transition-state theory on r2SCAN+rVV10 run on aminated monoclinic HfO2(001), with 3.8 bridging NH2 and 3.8 bridging OH per nm², HfCl4 adsorbed on a full inhibitor layer of butanethiol (bound by BuSH + NH2* → C4H9S* + NH3; 3.8 per nm²), 1.06 nm² cell, gas at 10 Pa (remark: not checked against measurements; the slab has a lower form; with estimated vibrations) finished: log10 θ_eq of the intact molecule at 250 °C, neglecting reactions = -10.1